formula & symmetry & theory & result \\
\hline
Na2HfCl6 (sodium hexachlorohafnate) & R-3 & r2SCAN+SOC & valence-band spin splitting Δv 0.00 meV; valence-band spin-splitting constant 0.00 eV Å; ΔSO (conduction band) 0.31 eV; spin splitting of the conduction band 0.00 meV; k-linear conduction-band spin-splitting coefficient 0.00 eV Å \\
O4PbRb2Zn & I-4 & r2SCAN+SOC & valence-band spin splitting Δv 0.00 meV; valence-band spin-splitting constant 0.05 eV Å; spin splitting of the conduction band 0.00 meV \\